Computed values

Formula & Space group & Case & Method & Remark & Ionization potential [eV] \\
\hline
orthorhombic SrHN & Cmcm & (0 0 1) slab, 13.6 Å thick film & HISS & - & 3.55 \\
monoclinic LiFeSn₂O₆ & C2/c & (0 0 1) slab, 5.5 Å thick film & r2SCAN meta-GGA & not the ground state & 6.65 \\
BaPdO3 & P63mc & (11-20) surface, 8.5 Å film & HSE06 hybrid DFT & - & 6.08 \\
orthorhombic ordered Sn₀.₅Si₂Ge₁.₅C & Imm2 & (1 0 0) slab, 3.5 Å thick film & r2SCAN meta-GGA & - & 5.23 \\
orthorhombic Al₂GaP₂As & Imm2 & (0 1 0) slab, 3.9 Å thick film & DFT (PBEsol) & - & 5.63 \\
tetragonal CsKPdH₂ & I4mm & (1 1 0) slab, 6.0 Å thick film & DFT (PBEsol) & - & 2.87 \\
trigonal BaCa₂Br₆ & P3̄1m & (112̄0) slab, 11.0 Å thick film & WC & - & 6.88 \\
RbMgRhCl6 & P312 & (11-20) surface, 6.2 Å film & r2SCAN meta-GGA & - & 7.21 \\